Computed values

Cs4OBrI [I4mm] by DD-r²SCANH → computed minimum vertical band gap 3.373 eV
MgCd2ZnO4 [Pmm2] by DD-r²SCANH → computed minimum vertical band gap 2.605 eV
CsLiMgTe2 [I-4m2] by WC → computed minimum vertical band gap 2.479 eV
K2HgSnSe4 [I-42m], at a pressure of 4 GPa by LC-ωPBE → computed minimum vertical band gap 7.238 eV
CsI2 [C2/m] by HSEsol → computed minimum vertical band gap 2.484 eV
CsMgBr3 [P63/mmc], using the CsMgI3 cell parameters by HSE06 → computed minimum vertical band gap 4.818 eV
Ba3SSe2 [C2/c], on the lattice of Pb3SSe2 by HSE06 → computed minimum vertical band gap 2.323 eV
InP, +3.6% [110]/[001] shear strain by PBE0-1/3 → computed minimum vertical band gap 2.388 eV; vs experiment: unstrained InP (cubic (-43m), F-43m): band gap = 1.35 eV
Cs2Cd2BrCl5 [Cm], using the Cs2Pb2BrCl5 cell parameters by evGW0@r²SCAN → computed minimum vertical band gap 5.252 eV
Sr2CaPbTe4 [P2/m] by GW (G0W0@r²SCAN) → computed minimum vertical band gap 3.103 eV
Na2BaP2 [I4/mmm] by r²SCAN → computed minimum vertical band gap 0.659 eV
LaGaSe2 [P21], at a pressure of 4 GPa by GGA-PBEsol → computed minimum vertical band gap 0.604 eV
MgHgO2 [R-3m], at 4 GPa by HSEsol → computed minimum vertical band gap 3.498 eV
Cs2KInBr4 [P2/m], at 3 GPa by TASK → computed minimum vertical band gap 4.512 eV
Ba2H2O2ClBr [P3m1] by OFR2 → computed minimum vertical band gap 4.782 eV
Cu2ZnSiS4 [Pc], -0.75% equibiaxial strain in (001) by r²SCAN → computed minimum vertical band gap 2.172 eV; vs experiment: unstrained Cu2ZnSiS4 (wurtz-stannite, Pmn21): smallest direct gap = 3.39 eV (single crystal, E perpendicular to c, extrapolated to 0 K, piezoreflectance)